Computed values

GaBaGeH (P3m1), +1.5% biaxial strain in the (11-20) plane by PBE+D3 => E_strain 2.787 meV atom⁻¹, half-trace of the in-plane stress tensor (compression negative) 1.340 GPa
BiInBa2 (Amm2), +2.4% shear strain between [100] and [001] by PET-OMAD-S (machine-learned potential) => E_strain 0.515 meV atom⁻¹, shearing stress (τ) 0.172 GPa
Si8C7Ge (Pm), +0.75% uniaxial strain along [010] by PET-OMAD-S (machine-learned potential) => E_strain 0.686 meV atom⁻¹, uniaxial stress (+ tensile, − compressive) 2.525 GPa
ordered In0.875Ga0.125As (Pm), -0.75% biaxial strain in the (001) plane by PBE => E_strain 1.076 meV atom⁻¹, half-trace of the in-plane stress tensor (compression negative) -0.812 GPa
sodium nitrate (NaNO3) (R32), +4.5% shear strain between [1-100] and [0001] by PBE => E_strain 0.684 meV atom⁻¹, shearing stress (τ) 0.354 GPa
MoNbTe4, sheet, +4% biaxial strain in its plane by PBEsol (remark: doubtful) => E_strain 26.86 meV atom⁻¹
ordered CoGe0.125Si0.875 (R3), +3.6% shear strain between [0001] and [1-100] by MACE-MPA-0 (machine-learned potential) => E_strain 5.370 meV atom⁻¹, shearing stress (τ) 4.340 GPa
Al4PtCo2Ru (Cmmm), -1.5% biaxial strain in the (001) plane by SevenNet-0 (machine-learned potential) => E_strain 3.040 meV atom⁻¹, half-trace of the in-plane stress tensor (compression negative) -2.470 GPa
TiSi3C4 (P-4m2), +2.4% uniaxial strain along [001], other dimensions held by MACE-MPA-0 (machine-learned potential) => E_strain 5.763 meV atom⁻¹, uniaxial stress (+ tensile, − compressive) 6.714 GPa
In3AlO6 (R3), +0.8% biaxial strain in the (0001) plane by SevenNet-l3i5 (machine-learned potential) => E_strain 1.640 meV atom⁻¹, half-trace of the in-plane stress tensor (compression negative) 2.736 GPa
PbGe7 (P3m1), +2.4% uniaxial strain along [1-100] by PBE (remark: doubtful) => E_strain 3.816 meV atom⁻¹
Zr4CN3 (Pm-3m), -3% biaxial strain in the (001) plane by PET-MAD-S 1.6 (machine-learned potential) => E_strain 41.62 meV atom⁻¹, half-trace of the in-plane stress tensor (compression negative) -19.64 GPa
rock-salt silver(I) chloride, -3% biaxial strain in the (110) plane by PBE+D3(BJ) => E_strain 4.432 meV atom⁻¹, half-trace of the in-plane stress tensor (compression negative) -1.127 GPa
OsSbSe (P2_1/c), +2.4% biaxial strain in the (001) plane, other dimensions held by PBEsol => E_strain 24.80 meV atom⁻¹, half-trace of the in-plane stress tensor (compression negative) 8.122 GPa
Ti3CN2 (Immm), -2.4% biaxial strain in the (001) plane by GFN1-xTB (tight binding) => E_strain 14.98 meV atom⁻¹, half-trace of the in-plane stress tensor (compression negative) -11.04 GPa
strontium disilicide (SrSi2) (P4_132), +2.25% biaxial strain in the (001) plane by r2SCAN => E_strain 6.141 meV atom⁻¹, half-trace of the in-plane stress tensor (compression negative) 1.877 GPa
VTi3O8 (C2/m), +0.75% biaxial strain in the (100) plane by MACE-MPA-0 (machine-learned potential) => E_strain 1.085 meV atom⁻¹, half-trace of the in-plane stress tensor (compression negative) 2.181 GPa
TaScSr2O6 (C2/c), +1.5% biaxial strain in the (001) plane by PBEsol => E_strain 5.261 meV atom⁻¹, half-trace of the in-plane stress tensor (compression negative) 4.555 GPa
rhombohedral Sb (R-3m), +6.75% shear strain between [0001] and [1-100] by PBEsol => E_strain 16.41 meV atom⁻¹, shearing stress (τ) 2.462 GPa, mean magnitude of the group velocity on the Fermi surface 6.244 10⁵ m/s
Sb4SeTe5 (P1), +2% biaxial strain in the (100) plane by r²SCAN+D3(BJ) => E_strain 4.352 meV atom⁻¹, half-trace of the in-plane stress tensor (compression negative) 1.069 GPa
GaInAsSb (Pmm2), +6.75% shear strain between [100] and [010] by PET-OMat-S (machine-learned potential) => E_strain 7.384 meV atom⁻¹, shearing stress (τ) 1.176 GPa
ordered Fe2As0.5P0.5 (P4mm), -1.2% biaxial strain in the (001) plane by SevenNet-0 (machine-learned potential) => E_strain 1.896 meV atom⁻¹, half-trace of the in-plane stress tensor (compression negative) -2.175 GPa
GaInPAs (Cm), -2.25% biaxial strain in the (001) plane, other dimensions held by PBE => E_strain 12.09 meV atom⁻¹, half-trace of the in-plane stress tensor (compression negative) -3.538 GPa
SnPbO3 (Amm2), -3.6% biaxial strain in the (001) plane by LDA (remark: doubtful) => E_strain 35.54 meV atom⁻¹
ordered Sn0.25Ge0.75 (P-3m1), +1.5% biaxial strain in the (0001) plane by PET-OMAD-S (machine-learned potential) => E_strain 3.965 meV atom⁻¹, half-trace of the in-plane stress tensor (compression negative) 1.601 GPa
gallium antimonide (GaSb), -1% biaxial strain in the (001) plane by PBEsol => E_strain 1.749 meV atom⁻¹, half-trace of the in-plane stress tensor (compression negative) -0.895 GPa
TaPb2ScO6 (Amm2), +3.6% biaxial strain in the (010) plane by SevenNet-l3i5 (machine-learned potential) => E_strain 21.21 meV atom⁻¹, half-trace of the in-plane stress tensor (compression negative) 6.217 GPa
KCu2NbSe4 (Ama2), -1.6% biaxial strain in the (001) plane by PBE => E_strain 1.926 meV atom⁻¹, half-trace of the in-plane stress tensor (compression negative) -0.642 GPa
Au7In3Sn2Bi3 (P3m1), -1.5% biaxial strain in the (0001) plane, other dimensions held by PET-MAD-S 1.6 (machine-learned potential) => E_strain 5.200 meV atom⁻¹, half-trace of the in-plane stress tensor (compression negative) -2.371 GPa
silver niobium oxide (AgNbO3) (Cmcm), +1% uniaxial strain along [001], other dimensions held by PET-OMAD-S (machine-learned potential) => E_strain 1.228 meV atom⁻¹, uniaxial stress (+ tensile, − compressive) 3.278 GPa
příbramite (CuSbSe2) (Pnma), +3% biaxial strain in the (001) plane by MACE-MPA-0 (machine-learned potential) => E_strain 7.876 meV atom⁻¹, half-trace of the in-plane stress tensor (compression negative) 1.576 GPa
orthorhombic lanthanum tantalate, -1.2% biaxial strain in the (001) plane by PBE => E_strain 2.942 meV atom⁻¹, half-trace of the in-plane stress tensor (compression negative) -2.572 GPa